Computed values

crystal, method, remark, result
melt-quenched amorphous Si20Sb28Te30Se22, r²SCAN+rVV10, a learned potential made the glass, mass density 4.755 g/cm3; Young modulus 18.9 GPa; mean coordination 2.73; bond length (mean) 2.611 Å; energy of formation ΔE_f -0.0879 eV per atom
melt-quenched amorphous 82HfO2·10MgO·8TiO2, r²SCAN+rVV10, a learned potential made the glass, mass density 8.734 g/cm3; Young modulus 145 GPa; average number of nearest neighbors per cation 6.24; bond length (mean) 2.087 Å; energy of formation ΔE_f -3.65 eV per atom
a-Ta56Ni24Al20, DFT (r2SCAN), a learned potential made the glass, mass density 12.68 g/cm3; mean coordination 12.4; bond length (mean) 2.830 Å; energy of formation ΔE_f -0.115 eV per atom
melt-quenched amorphous Si0.8Al0.2O0.585N0.877, r²SCAN+rVV10, a learned potential made the glass, mass density 2.895 g/cm3; Young modulus 186 GPa; average number of nearest neighbors per cation 4.04; bond length (mean) 1.733 Å; energy of formation ΔE_f -1.78 eV per atom
melt-quenched amorphous SiO0.687N0.875, r²SCAN+rVV10, a learned potential made the glass, mass density 2.869 g/cm3; Young modulus 189 GPa; average number of nearest neighbors per cation 4.00; bond length (mean) 1.701 Å; energy of formation ΔE_f -1.78 eV per atom
melt-quenched amorphous 38.3In2O3·34SnO2·24.1HfO2·3.5Al2O3, r²SCAN+rVV10, a learned potential made the glass, mass density 7.110 g/cm3; Young modulus 120 GPa; average number of nearest neighbors per cation 5.75; bond length (mean) 2.113 Å; energy of formation ΔE_f -2.20 eV per atom
melt-quenched amorphous In11Sb23Se66, r²SCAN+rVV10, a learned potential made the glass, mass density 5.232 g/cm3; Young modulus 23.5 GPa; bond length (mean) 2.643 Å; energy of formation ΔE_f -0.248 eV per atom
melt-quenched amorphous 37.6Al2O3·49.6HfO2·12.8Y2O3, r²SCAN+rVV10, a learned potential made the glass, mass density 5.966 g/cm3; Young modulus 144 GPa; average number of nearest neighbors per cation 5.46; bond length (mean) 2.023 Å; energy of formation ΔE_f -3.52 eV per atom